Within r²SCAN+D3(BJ), orthorhombic ZrTaNbMoS8 [No. 25] is found to have a spin polarisation near the Fermi level of 20.81 % and a largest spin moment on one atom of 0.438 μB.